{"formula": "triclinic CaCo₃C₄O₁₂", "sg": "P1", "xc": "r2SCAN+U shifted to the HSE06 gap", "onset of direct absorption at 1 per μm [eV]": 4.83, "calculated onset above band gap [eV]": 0.06, "onset of direct absorption at 10 per μm [eV]": 5.99, "direct absorption at 589 nm [per μm]": 0.00, "efficiency of an ideal solar cell 0.5 μm thick by direct absorption [%]": 0.0}
{"formula": "trigonal FeBPO₆H₂", "sg": "P3₂21", "xc": "r2SCAN+U", "electrons per atom (filled shells, Fe 3d)": 6.2, "band centre from the valence band top (filled shells, Fe 3d) [eV]": -3.32, "electrons per atom (filled shells, H 1s)": 0.3, "band centre from the valence band top (filled shells, H 1s) [eV]": -8.61, "electrons per atom (filled shells, B 2p)": 1.1, "band centre from the valence band top (filled shells, B 2p) [eV]": -8.33}
{"formula": "monoclinic ThI₂Br₂", "sg": "C2/m", "xc": "r2SCAN+rVV10", "calculated least direct gap [eV]": 3.09, "calculated band gap with spin-orbit coupling [eV]": 2.88}
{"formula": "monoclinic PuNa₂S₃", "sg": "C2/m", "xc": "r2SCAN meta-GGA", "site moments (Pu) [μB]": 4.03}
{"formula": "Hf2Pd3Zn2", "sg": "C2/m", "xc": "r2SCAN meta-GGA", "permittivity at 633 nm (ε1)": -4.1, "permittivity at 633 nm (ε2)": 16}
{"formula": "triclinic Rb₂Mg(H₂P₂O₇)₂·2H₂O", "sg": "P1̄", "xc": "r2SCAN meta-GGA", "electron density of states mass [m_e]": 0.51, "effective density of conduction states at 300 K [per cm³]": 9.3e+18, "distance to the next conduction band [eV]": 2.10, "hole mass [m_e]": 46, "hole density of states mass [m_e]": 21, "effective density of valence states at 300 K [per cm³]": 2.4e+21}
{"formula": "Pt3Cu4", "sg": "R3", "xc": "r2SCAN meta-GGA", "states at the Fermi level [per eV per atom]": 0.53}
{"formula": "monoclinic NaSeO₂Cl", "sg": "P2₁/m", "xc": "r2SCAN meta-GGA", "volume [Å³/atom]": 17}